HISS run on hexagonal Sn2Pt4YCa(11-20) surface in P-6m2, no. 187, 9.0 Å film (remark: doubtful: it includes the strain energy of another functional's geometry) finished: surface energy = 1.28 J/m2
optPBE-vdW run on brannerite (Ti2UO6), (110) facet, 13.7 Å film (remark: doubtful: it includes the strain energy of another functional's geometry) finished: surface energy = 0.89 J/m2
PBEsol run on rhombohedral Cr2Ti2CN3(11-20) surface in R-3m, no. 166, 7.4 Å film (remark: doubtful) finished: surface energy = 2.46 J/m2
PBEsol run on tetragonal Ni2ScP2(100) surface in I4/mmm, no. 139, 7.4 Å film finished: surface energy = 1.76 J/m2
HSE12 run on tetragonal Cr8N(100) surface in P42/mnm, no. 136, 12.4 Å film (remark: doubtful: it includes the strain energy of another functional's geometry) finished: surface energy = 3.55 J/m2
SevenNet-0 (machine-learned potential) run on tetragonal AuLa5(110) surface in P4/mmm, no. 123, 5.3 Å film finished: surface energy = 0.38 J/m2
r2SCAN run on tetragonal AuPt2(110) surface in I4/mmm, no. 139, 4.0 Å film finished: surface energy = 1.79 J/m2
rev-vdW-DF2 run on Sr2Cu6As5 in I4/mmm, (101) surface, 4.1 Å film (remark: doubtful: it includes the strain energy of another functional's geometry) finished: surface energy = 0.87 J/m2
vdW-DF2 run on rhombohedral Mn2YSi(11-20) surface in R3m, no. 160, 11.5 Å film (remark: doubtful: it includes the strain energy of another functional's geometry) finished: surface energy = 1.55 J/m2
HSE06 run on tetragonal ZnMg5(110) surface in P4/mmm, no. 123, 6.7 Å film (remark: doubtful: it includes the strain energy of another functional's geometry) finished: surface energy = 0.74 J/m2
HSE06 run on tetragonal Pt8Ir(001) surface in I4/mmm, no. 139, 5.8 Å film (remark: doubtful: it includes the strain energy of another functional's geometry) finished: surface energy = 2.08 J/m2
r2SCAN+SOC run on tetragonal InFe2Ti(110) surface in P4/mmm, no. 123, 6.4 Å film (remark: doubtful: it includes the strain energy of another functional's geometry) finished: surface energy = 1.32 J/m2
SevenNet-l3i5 (machine-learned potential) run on monoclinic Mo8V3(100) surface in C2/m, no. 12, 14.1 Å film finished: surface energy = 2.97 J/m2
vdW-DF3-opt1 run on orthorhombic In2PdCa(001) surface in Cmcm, no. 63, 3.9 Å film (remark: doubtful: it includes the strain energy of another functional's geometry) finished: surface energy = 1.17 J/m2
HSEsol run on Y2ZrAs3 in I4/mmm, (110) surface, 5.6 Å film (remark: doubtful: it includes the strain energy of another functional's geometry) finished: surface energy = 0.79 J/m2
r2SCAN run on MgLaAu2Zn2 in P-3m1, (11-20) surface, 4.5 Å film finished: surface energy = 1.05 J/m2